Simulation summary

| Formula | Symmetry | System | Functional | Remark | Maximum host-atom displacement Δr_max [angstrom] |
|---|---|---|---|---|---|
| Hf6RuGa2 intermetallic | P-62m, No. 189 | neutral missing hafnium atom (14-fold site), 27-site supercell | r²SCAN | - | 0.267 |
| demicheleite-(I) (BiSI) | - | neutral sulfur self-interstitial, 24-site supercell | r²SCAN+D3(BJ) | - | 0.718 |
| BaGdCl5 (barium gadolinium chloride) | C2/c, No. 15 | neutral missing chlorine atom (site 1 of 3), 28-site supercell | PBEsol | - | 0.357 |
| ordered Sn0.25Ge0.75 | I-42d, No. 122 | neutral hydrogen interstitial, 32-site supercell | r²SCAN | - | 0.509 |
| FeIn2S4 (iron indium sulfide) | I-42m, No. 121 | neutral sulfur self-interstitial, 35-site supercell | r²SCAN | - | 0.970 |
| ScVF6 (scandium vanadium fluoride) | Fm-3m, No. 225 | neutral scandium self-interstitial, 32-site supercell | r²SCAN | - | 0.316 |
| Sr3Ca2Sb3 (strontium calcium antimonide) | P63/mcm, No. 193 | neutral oxygen interstitial, 32-site supercell | r²SCAN | - | 0.322 |
| Ba2Pd6BSb | C2/m | neutral B interstitial, 30-atom cell | r²SCAN | - | 0.408 |
| MgSc2Sn intermetallic | P4/mmm, No. 123 | neutral boron interstitial, 32-site supercell | r²SCAN | - | 0.135 |
| YTaN2O | Pmc21 | neutral O vacancy, 40-atom cell | r²SCAN | - | 0.736 |
| cubic BaSi2 | - | neutral silicon self-interstitial, 24-site supercell | r²SCAN | - | 1.261 |
| In3GaAl4N8 | P3m1 | neutral Ga interstitial, 48-atom cell | r²SCAN | - | 0.710 |
| In7AsSb6 | I-4m2, No. 119 | neutral antimony self-interstitial, 28-site supercell | r²SCAN | - | 1.837 |
| Cr3N2 (chromium nitride) | R-3c, No. 167 | neutral carbon interstitial, 40-site supercell | PBEsol | - | 0.113 |
| Cu4Te2S | P21/m, No. 11 | neutral nitrogen interstitial, 28-site supercell | r²SCAN | - | 0.921 |
| Ru4Al3B2 (ruthenium aluminum boride) | P4/mmm, No. 123 | neutral carbon interstitial, 36-site supercell | r²SCAN | - | 0.103 |
| Na2PbGeSe4 | Cm, No. 8 | neutral lead on the selenium site (site 2 of 3), 32-site supercell | r²SCAN | - | 0.674 |
| Zr2N (zirconium nitride) | P-3m1, No. 164 | neutral carbon interstitial, 27-site supercell | r²SCAN | - | 2.543 |
| Ti2Ir2Au | P4/mbm | neutral Ir interstitial, 30-atom cell | r²SCAN | - | 1.743 |
| Y4N2STe2 | C2/m, No. 12 | neutral hydrogen interstitial, 27-site supercell | r²SCAN | - | 0.299 |
| La2Zn3MnGe4 (lanthanum zinc manganese germanide) | P-4m2, No. 115 | neutral hydrogen interstitial, 30-site supercell | r²SCAN | - | 0.194 |
| Pb7S5SeTe | Imm2, No. 44 | neutral selenium self-interstitial, 28-site supercell | r²SCAN | doubtful: the cell may not be fully relaxed | 1.323 |
| LaIrRhSnP | P4/nmm, No. 129 | neutral tin on the rhodium site, 30-site supercell | r²SCAN | - | 0.294 |
| NbPdCu4 intermetallic | F-43m, No. 216 | neutral boron interstitial, 24-site supercell | r²SCAN | - | 0.563 |
| NaGeP | P3m1, No. 156 | neutral krypton interstitial, 72-site supercell | r²SCAN | - | 1.618 |
| K4CdBr6 | R-3c | neutral K interstitial, 44-atom cell | r²SCAN | - | 2.016 |
| Y2Pt3CuGa4 intermetallic | P-4m2, No. 115 | neutral yttrium self-interstitial, 30-site supercell | r²SCAN | - | 2.563 |
| MnPdNi4 intermetallic | F-43m, No. 216 | neutral nitrogen interstitial, 24-site supercell | PBEsol | - | 0.347 |
| HfTiGe | I4/mmm | neutral B interstitial, 30-atom cell | r²SCAN | - | 0.187 |
| Ba4NiO6 (barium nickel oxide) | R-3c, No. 167 | neutral lithium interstitial, 44-site supercell | r²SCAN | - | 1.227 |
| Ge3As2P | C2/m, No. 12 | neutral lithium interstitial, 36-site supercell | r²SCAN+D3(BJ) | - | 0.205 |
| Au8Cu3 intermetallic | C2/m, No. 12 | neutral hydrogen interstitial, 33-site supercell | r²SCAN | - | 0.166 |